First-principles data

1. BaPb3(0001) surface [R-3m], 5.7-Å-thick slab: HSE06 hybrid DFT vacuum work function 2.61 eV
2. Mg5HfAu6(100) surface [C2/m], 20.9-Å-thick slab: DFT-LDA vacuum work function 4.36 eV
3. NiCu2Sn4 [C2/m], (001) surface, 5.1 Å film: DFT (PBEsol) (remark: doubtful) vacuum work function 4.36 eV
4. ScAgAs2, (101) film, about 11 Å thick (on the ordered crystal's own axes): DFT-LDA vacuum work function 3.77 eV